Computed values

Sb on the Ga site (Sb_Ga) in hexagonal GaN (charge +1, spin 1/2, about C3v symmetry, nucleus: Sb with 4 N at 2.07 to 2.12 Å, part of the defect, 2.12 Å from the atom with the most spin) was studied in PBEsol on HSE06 geometries, where its ¹²¹Sb nuclear quadrupole coupling constant equals -13.3 MHz and its spin-up minus spin-down electron count in the atom's Voronoi cell equals 0.184 electrons.

Within HSE06 hybrid DFT, Sb on Si's site next to interstitial N in diamond cubic Si [Fd-3m] (charge +1, spin 1/2, about Cs symmetry, nucleus: Sb with 4 Si at 2.57 to 2.67 Å, part of the defect, 3.32 Å from the atom with the most spin) (remark: sensitive to the k-mesh) is found to have a ¹²¹Sb nuclear quadrupole coupling constant of -129 MHz, a quadrupolar asymmetry parameter ηQ of 0.16, a spin-up minus spin-down electron count in the atom's Voronoi cell of 0.045 electrons, a l = 0 projected spin population in the atom's PAW sphere of 0.016 electrons, an atomic p spin population ρp (PAW sphere) of -0.007 electrons and a d-orbital spin population in the atom's PAW sphere of 0.013 electrons.

Within HSE06 hybrid DFT, Sb on the N site (Sb_N) in β-Si₃N₄ [P6₃/m] (charge -3, spin 1/2, on the N site with 3 Si at a mean 1.74 Å, about C1 symmetry, nucleus: Sb with 3 Si at 2.39 to 2.69 Å, part of the defect and with the most spin) (remark: this charge is never the stable one) is found to have a ¹²¹Sb nuclear quadrupole coupling constant of 362 MHz, a quadrupolar asymmetry parameter ηQ of 0.59, a spin-up minus spin-down electron count in the atom's Voronoi cell of 0.252 electrons, a l = 0 projected spin population in the atom's PAW sphere of 0.001 electrons, an atomic p spin population ρp (PAW sphere) of 0.198 electrons and a d-orbital spin population in the atom's PAW sphere of -0.001 electrons.